Calculated properties

DFT-r2SCAN predicts that Mg₃Sn₄ (R-3m) has a states at the Fermi level per eV per atom of its element (Sn 5s) of 0.082 and a states at the Fermi level per eV per atom of its element (Sn 5p) of 0.52.

DFT-r2SCAN predicts that La₂Au₃SnGe₄ (P-4m2) has a states at the Fermi level per eV per atom of its element (La 5d) of 0.36, a states at the Fermi level per eV per atom of its element (La 4f) of 0.18, a states at the Fermi level per eV per atom of its element (Au 5d) of 0.13, a states at the Fermi level per eV per atom of its element (Sn 5s) of 0.079, a states at the Fermi level per eV per atom of its element (Sn 5p) of 0.21 and a states at the Fermi level per eV per atom of its element (Ge 4s) of 0.066.

r2SCAN+rVV10 predicts that Cs₂RbAg₂Br₇ (I4/mmm) has a states at the Fermi level per eV per atom of its element (Ag 4d) of 0.29 and a states at the Fermi level per eV per atom of its element (Br 4p) of 0.22.

DFT-r2SCAN predicts that Sr₃Pt₄Zn₇ (C2/m) has a states at the Fermi level per eV per atom of its element (Sr 4d) of 0.51, a states at the Fermi level per eV per atom of its element (Pt 5d) of 0.20 and a states at the Fermi level per eV per atom of its element (Zn 3d) of 0.007.

DFT-r2SCAN predicts that AgSeF₆ (P312) has a states at the Fermi level per eV per atom of its element (Ag 4d) of 0.45, a states at the Fermi level per eV per atom of its element (Se 4p) of 0.009 and a states at the Fermi level per eV per atom of its element (F 2p) of 0.20.

DFT-r2SCAN predicts that Nb9W (P21/m) has a states at the Fermi level per eV per atom of its element (Nb 4d) of 1.12 and a states at the Fermi level per eV per atom of its element (W 5d) of 0.77.

DFT-r2SCAN gives TiCo₆Ge₆ (P6/mmm) a states at the Fermi level per eV per atom of its element (Ti 3d) of 1.07, a states at the Fermi level per eV per atom of its element (Co 3d) of 0.52, a states at the Fermi level per eV per atom of its element (Ge 4s) of 0.014 and a states at the Fermi level per eV per atom of its element (Ge 4p) of 0.13.

DFT-r2SCAN predicts that ScFe₄P₂ (P4₂/mnm) has a states at the Fermi level per eV per atom of its element (Sc 3d) of 0.34, a states at the Fermi level per eV per atom of its element (Fe 3d) of 0.82 and a states at the Fermi level per eV per atom of its element (P 3p) of 0.23.